Task: estimate the RPBE on rescaled r2SCAN geometries result for (111) cleavage through a layer of substitutional Al on Si sites in cubic CoSi<sub>2</sub> [Fm-3m, cubic] (fluorite-type structure, 2.05 Al per nm² or 1 per 4 primitive cells of the plane, neutral cell, cut between atomic planes 1.53 Å apart, with Si outermost on both sides) (remark: not checked against measurements).
Answer: change in rigid work of separation per Al atom relative to the pure crystal 0.17 eV, maximum traction under rigid separation (estimated at the r2SCAN peak-traction opening) 24.6 GPa and relative change in cohesive strength vs. the pure crystal (estimated at the r2SCAN peak-stress separation) -2.3 %